First-principles data

4H-SiC (P63mc, no. 186), vacant carbon site (Va_C), lowest formation energy configuration for each q by HSE06 (remark: not checked against measurements) => relaxation volume in charge state +1 with the Fermi level at the valence band maximum -1.2 Å³, trace of the relaxation volume tensor for q = +1, EF at the CBM -0.9 Å³, formation energy shift per percent of tensile biaxial (001) strain, q = +1, at EF = EV 26 meV/%, lowest slope of formation energy vs. tensile strain among defect orientations, uniaxial stress along [100], charge +1, Fermi level at the valence band maximum -15 meV/%, maximum strain derivative of the defect formation energy over orientations, uniaxial tension along [100], charge state +1, Fermi level at the VBM 60 meV/%
HfO2 (Pca21), N on O's site next to interstitial H, in its lowest form at each charge by HSE06 (remark: not checked against measurements) => relaxation volume in charge state +2 with the Fermi level at the valence band maximum 6.9 Å³, trace of the relaxation volume tensor for q = +2, EF at the CBM 9.7 Å³, formation energy shift per percent of tensile biaxial (001) strain, q = +2, at EF = EV -105 meV/%, formation energy change per unit tensile strain under [100] uniaxial stress, q = +2, EF at the valence band maximum -30 meV/%
Si, nickel substitutional (Ni_Si), lowest formation energy configuration for each q by r2SCAN (remark: the spin is unsure) => relaxation volume in charge state -2 with the Fermi level at the valence band maximum -7.0 Å³, trace of the relaxation volume tensor for q = -2, EF at the CBM -1.3 Å³, minimum dE_f/dε over defect orientations for biaxial tensile strain in the (001) plane, q = -2, EF at the VBM 16 meV/%, (dE_f/dε_∥)_max over orientations, (001) biaxial strain, tension positive, q = -2, EF = E_VBM 72 meV/%, lowest slope of formation energy vs. tensile strain among defect orientations, uniaxial stress along [110], charge -2, Fermi level at the valence band maximum -35 meV/%, maximum strain derivative of the defect formation energy over orientations, uniaxial tension along [110], charge state -2, Fermi level at the VBM 50 meV/%